DFT results

With r2SCAN, we obtain for Hf-site In complexed with an O vacancy in monoclinic HfO₂ [P2₁/c, No. 14] (charge +1, on the O site with 3 Hf at 2.04 to 2.14 Å, atom: In with 6 O at 2.09 to 2.27 Å, part of the defect) a Bader charge of In (ground state) of 1.94 e.
Calculations on a Ge dangling bond back-bonded to three Si atoms near the SiO₂/relaxed Si₀.₇₅Ge₀.₂₅(001) interface (0.6 Å into the Si0.75Ge0.25 from interface 2) with HSE06 (remark: one site in one model; this method failed its lab check on Si and SiC) yield a transition level above valence band of Si0.75Ge0.25 (0/-1) of 0.32 eV.